Computed values

hexagonal CSi (space group P6₃mc), interstitial He at the stacking fault (4,1) on (0001), 4H polytype, Zhdanov notation read towards the Si face, charge state 0, referenced to its most stable bulk site; PBEsol on rescaled r2SCAN geometries (VASP) (remark: not checked against measurements); site energy E_site for a position adjacent to 4 Si and offset 0.9 Å from the middle of the fault toward the cation-polar face 0.538 eV; site energy at 3.7 Å from the fault center toward the cation face, next to 3 Si and 3 C -0.009 eV
hexagonal Ge (space group P6₃/mmc), C on Ge's site at the I3 (T2) stacking fault on (0001), charge state 0, relative to its bulk site; r2SCAN (VASP) (remark: not checked against measurements); E_site at d = 1.2 Å from the fault center (hexagonal layer) 0.002 eV; site energy at 2.1 Å from the fault center (cubic stacking) -0.040 eV; site energy at 4.5 Å from the fault center (cubic stacking) -0.044 eV; E_site at d = 5.3 Å from the fault center (hexagonal layer) 0.009 eV; E_site at d = 11.1 Å from the fault center (hexagonal layer) 0.002 eV
cubic indium phosphide (InP) (space group F4̄3m), C on P's site at the intrinsic stacking fault on (111), charge state -1, relative to its bulk site on the lower-energy side of the polar fault; r2SCAN (VASP) (remark: not checked against measurements; uncertain by about 0.005 eV from the potential step across the fault); site energy E_site in hexagonal (ABA) stacking at a distance of 0.4 Å from the central plane of the fault in the anion-face direction 0.036 eV; E_site at d = 3.0 Å from the fault center (cation-face side, hexagonal layer) 0.041 eV; segregation energy E_seg (negative if favorable) in locally cubic stacking, 3.9 Å from the fault center on the anion-face side 0.010 eV; segregation energy E_seg (negative if favorable) in locally cubic stacking, 10.7 Å from the fault center on the anion-face side 0.000 eV
AlP (space group F-43m), Ge on P's site at the intrinsic stacking fault on (111), charge -1, relative to its site in the bulk on the polar fault's lower-energy side; HSE06 on r2SCAN geometries (VASP) (remark: not checked against measurements; uncertain by about 0.005 eV from the potential step across the fault); site energy E_site in hexagonal (ABA) stacking at a distance of 0.4 Å from the central plane of the fault in the anion-face direction 0.009 eV; E_site at d = 2.8 Å from the fault center (cation-face side, hexagonal layer) 0.048 eV; segregation energy E_seg (negative if favorable) in locally cubic stacking, 3.6 Å from the fault center on the anion-face side -0.011 eV
cubic Al (space group Fm3̄m), Se on Al's site at the intrinsic stacking fault on (111), referenced to the corresponding site in the bulk crystal; PBEsol on rescaled r2SCAN geometries (VASP) (remark: not checked against measurements; a lower structure may be missing); E_site at d = 1.2 Å from the fault center (hexagonal layer) -0.130 eV; site energy at 3.5 Å from the fault center (cubic stacking) -0.026 eV
cubic gallium arsenide (GaAs) (space group F4̄3m), Be on Ga's site at the extrinsic stacking fault on (111), charge state -1, relative to its bulk site on the lower-energy side of the polar fault; HSE06 on r2SCAN geometries (VASP) (remark: not checked against measurements; uncertain by about 0.005 eV from the potential step across the fault); segregation energy E_seg (negative if favorable) in locally cubic stacking, 1.2 Å from the fault center on the anion-face side 0.014 eV; E_site at d = 2.0 Å from the fault center (cation-face side, hexagonal layer) 0.033 eV
cubic gallium phosphide (GaP) (space group F4̄3m), interstitial H at the coherent twin boundary on (111), rotation twin, charge state +1, relative to its most stable bulk site on the lower-energy side of the polar boundary; r2SCAN (VASP) (remark: not checked against measurements; uncertain by about 0.005 eV from the potential step across the fault); site energy E_site for a position adjacent to 1 P and offset 0.1 Å from the middle of the fault toward the cation-polar face -0.044 eV; site energy E_site for a position adjacent to 1 P and offset 1.5 Å from the middle of the fault toward the cation-polar face 0.001 eV; site energy at 1.6 Å from the fault center toward the anion face, next to 1 P -0.005 eV; site energy at 2.6 Å from the fault center toward the anion face, next to 1 P 0.441 eV; site energy at 3.0 Å from the fault center toward the anion face, next to 1 P 0.012 eV; site energy E_site for a position adjacent to 1 P and offset 3.3 Å from the middle of the fault toward the cation-polar face -0.014 eV
hexagonal Ru (space group P6₃/mmc), solute Si on the (0001) surface, (011̄9) vicinal, no reconstruction, terraces averaging 10.5 Å in width separated by alternating A- and B-type steps, for the close-packed A-step with a square microfacet, coverage of one Si per 8.1 Å of step, with respect to Si replacing a first-layer Ru atom in the middle of the terrace; r2SCAN+rVV10 on rescaled PBEsol geometries (remark: not checked against measurements); relative energy of the solute on a step-edge Ru lattice site -0.41 eV; substitutional site energy at a surface-layer Ru position at the step bottom 0.50 eV; relative energy of the step-bound adatom configuration (additional Ru atom taken at the bulk energy per atom) -0.36 eV; site energy as a terrace adatom (extra Ru atom referenced to the bulk) 0.80 eV